compound & space group & case & functional & remark & activation energy for diffusion with a frozen-in vacancy concentration [eV] \\
\hline
hexagonal vanadium nitride (VN) & P-6m2 & Rh diffusion by exchange with a vacancy, on N's site, paired with a vacancy of N & PBEsol on r²SCAN geometries & the same calculation in r2SCAN missed its lab check; may not be converged with the cell's size; an upper bound & 2.39 \\
cubic hafnium nitride (HfN) & Fm-3m & Ge diffusion by exchange with a vacancy, on Hf's site, paired with a vacancy of Hf & RPBE on r²SCAN geometries & the same calculation in r2SCAN missed its lab check & 2.98 \\
Mo2C & Pbcn & Ti migration by the vacancy mechanism, on Mo's site, paired with a vacancy of Mo, axes a < c < b & r2SCAN & this method missed its lab check & 2.65 \\
tetragonal Ru$_{2}$Al$_{3}$ & I4/mmm & Y diffusion by exchange with a vacancy, on Al's site, paired with a vacancy of Al & optB86b-vdW on r²SCAN geometries & the same calculation in r2SCAN missed its lab check; an upper bound & 1.27 \\
orthorhombic nickel monosilicide (NiSi) & Pnma & Sb diffusion by exchange with a vacancy, on Si's site, paired with a vacancy of Si, axes b < a < c & optB86b-vdW on r²SCAN geometries & the same calculation in r2SCAN missed its lab check; an upper bound & 0.99 \\
hexagonal tungsten carbide (WC) & P-6m2 & Sn diffusion by exchange with a vacancy, on W's site, paired with a vacancy of W & PBEsol on r²SCAN geometries & the same calculation in r2SCAN missed its lab check & 3.35 \\
cubic IrAl & Pm-3m & Sn diffusion by exchange with a vacancy, starting from Sn on Ir's site and a vacancy of Ir, whose lowest pair has Sn moved to Al's site & r2SCAN & this method missed its lab check; the ideal crystal is unstable in this method; may not be converged with the cell's size & 3.99 \\
cubic trimolybdenum silicide (Mo$_{3}$Si) & Pm-3n & La diffusion by exchange with a vacancy, on Mo's site, paired with a vacancy of Mo & optB86b-vdW on r²SCAN geometries & the same calculation in r2SCAN missed its lab check & 1.75 \\
RhSi & Pnma & Pd migration by the vacancy mechanism, on Si's site, paired with a vacancy of Si, axes b < a < c & optB86b-vdW on r²SCAN geometries & the same calculation in r2SCAN missed its lab check & 0.23 \\
orthorhombic iridium monosilicide (IrSi) & Pnma & Na diffusion by exchange with a vacancy, on Si's site, paired with a vacancy of Si, axes b < a < c & r2SCAN & this method missed its lab check; may not be converged with the cell's size; an upper bound & 0.81 \\
cubic cobalt disilicide (CoSi$_{2}$) & Fm-3m & Be diffusion by exchange with a vacancy, on Si's site, paired with a vacancy of Si & RPBE on r²SCAN geometries & the same calculation in r2SCAN missed its lab check; an upper bound & 1.40 \\
cubic Mo$_{3}$Al & Pm-3n & Mg diffusion by exchange with a vacancy, on Mo's site, paired with a vacancy of Mo & optB86b-vdW on r²SCAN geometries & the same calculation in r2SCAN missed its lab check; an upper bound & 2.62 \\
hexagonal tantalum nitride (TaN) & P-62m & Os diffusion by exchange with a vacancy, on Ta's site, paired with a vacancy of Ta & RPBE on r²SCAN geometries & the same calculation in r2SCAN missed its lab check; may not be converged with the cell's size & 3.04 \\
hexagonal molybdenum phosphide (MoP) & P-6m2 & Li diffusion by exchange with a vacancy, on Mo's site, paired with a vacancy of Mo & optB86b-vdW on r²SCAN geometries & the same calculation in r2SCAN missed its lab check; a structure wasn't relaxed in its final electronic state; a saddle isn't fully relaxed & 3.78 \\
hexagonal Ta$_{2}$AlC & P6$_{3}$/mmc & Zr diffusion by exchange with a vacancy, starting from Zr on Al's site and a vacancy of Al, whose lowest pair has Zr moved to Ta's site & RPBE on r²SCAN geometries & the same calculation in r2SCAN missed its lab check & 1.06 \\
cubic trinickel silicide (Ni$_{3}$Si) & Pm-3m & La diffusion by exchange with a vacancy, on Ni's site, paired with a vacancy of Ni & PBEsol on r²SCAN geometries & the same calculation in r2SCAN missed its lab check; an upper bound & 0.24 \\
cubic ruthenium monosilicide (RuSi) & Pm-3m & Co diffusion by exchange with a vacancy, on Si's site, paired with a vacancy of Si & PBEsol on r²SCAN geometries & the same calculation in r2SCAN missed its lab check; a structure wasn't relaxed in its final electronic state; may not be converged with the cell's size & 3.26 \\
RhAl & Pm-3m & W migration by the vacancy mechanism, on Rh's site, paired with a vacancy of Rh & RPBE on r²SCAN geometries & the same calculation in r2SCAN missed its lab check & 3.49 \\
orthorhombic zirconium disilicide (ZrSi$_{2}$) & Cmcm & Pt diffusion by exchange with a vacancy, on Zr's site, paired with a vacancy of Zr, axes c < a < b & PBEsol on r²SCAN geometries & the same calculation in r2SCAN missed its lab check & 3.50 \\
TiB2 & P6/mmm & Bi migration by the vacancy mechanism, on Ti's site, paired with a vacancy of Ti & PBEsol on r²SCAN geometries & the same calculation in r2SCAN missed its lab check; may not be converged with the cell's size; an upper bound & 4.92 \\
cubic nickel monoaluminide (NiAl) & Pm-3m & Nb diffusion by exchange with a vacancy, on Ni's site, paired with a vacancy of Ni & optB86b-vdW on r²SCAN geometries & the same calculation in r2SCAN missed its lab check; an upper bound & 2.35 \\
tetragonal Ti$_{2}$CN & I4$_{1}$/amd & migration of the Ca$_\text{Ti}$–Vac$_\text{Ti}$ pair, an ordered alloy & r2SCAN & this method missed its lab check & 4.38 \\
MoC & P-6m2 & Ga migration by the vacancy mechanism, on C's site, paired with a vacancy of C & r2SCAN & this method missed its lab check & 2.09 \\
Ti2AlC & P63/mmc & Hf migration by the vacancy mechanism, on Al's site, paired with a vacancy of Al & PBEsol on r²SCAN geometries & the same calculation in r2SCAN missed its lab check; an upper bound & 0.97 \\
cubic niobium carbide (NbC) & Fm-3m & Pd diffusion by exchange with a vacancy, on Nb's site, paired with a vacancy of Nb & optB86b-vdW on r²SCAN geometries & the same calculation in r2SCAN missed its lab check & 4.01 \\
orthorhombic molybdenum mononitride (MoN) & Pnma & Cd diffusion by exchange with a vacancy, on Mo's site, paired with a vacancy of Mo, axes b < c < a & r2SCAN & this method missed its lab check; the perfect host can distort, which makes this less sure; a structure wasn't relaxed in its final electronic state & 2.32 \\
cubic hafnium carbide (HfC) & Fm-3m & Si diffusion by exchange with a vacancy, on Hf's site, paired with a vacancy of Hf & RPBE on r²SCAN geometries & the same calculation in r2SCAN missed its lab check; a lower path may be missing & 2.15 \\
tetragonal tungsten disilicide (WSi$_{2}$) & I4/mmm & Ga diffusion by exchange with a vacancy, on Si's site, paired with a vacancy of Si & optB86b-vdW on r²SCAN geometries & the same calculation in r2SCAN missed its lab check; may not be converged with the cell's size & 0.77 \\
hexagonal tantalum diboride (TaB$_{2}$) & P6/mmm & W diffusion by exchange with a vacancy, on Ta's site, paired with a vacancy of Ta & optB86b-vdW on r²SCAN geometries & the same calculation in r2SCAN missed its lab check & 5.46 \\
trigonal Ni$_{2}$Al$_{3}$ & P-3m1 & Ge diffusion by exchange with a vacancy, starting from Ge on Ni's site and a vacancy of Ni, whose lowest pair has Ge moved to Al's site & r2SCAN & this method missed its lab check; an upper bound & 2.69 \\
hexagonal Ti$_{2}$AlN & P6$_{3}$/mmc & Re diffusion by exchange with a vacancy, on Al's site, paired with a vacancy of Al & r2SCAN & this method missed its lab check & 1.18 \\
cubic OsAl & Pm-3m & Cu diffusion by exchange with a vacancy, on Os's site, paired with a vacancy of Os & optB86b-vdW on r²SCAN geometries & the same calculation in r2SCAN missed its lab check; an upper bound & 2.71 \\